formula & case & theory & remark & lower limit of log10 of the uptake rate on Ru(0001) over that on SiOCH (350 °C) & upper limit of log10 of the uptake rate on Ru(0001) over that on SiOCH (350 °C) \\
\hline
bare Ru(0001) vs. methylated a-SiO$_2$ as a SiOCH model (2.8 nm⁻² Si-CH$_3$, 1.4 nm⁻² OH) & initial uptake of (1,3-cyclohexadiene)(p-cymene)ruthenium after the inhibitor acetic acid (100 Pa; a full layer wherever it stays), precursor pressure at the surface 10 Pa & transition-state theory on r2SCAN+rVV10 (no better than guessing on published processes) & this method missed its lab check on sticking probabilities; first steps on ideal surfaces, not a film's selectivity; one patch of a glass that a learned potential made; the limits are for a further step that takes 1 s or no time; the slab may have a lower form; this approach missed its lab check on selectivity; uptake on Ru(0001) is rough; uptake on SiOCH is rough & -10.7 & -8.6 \\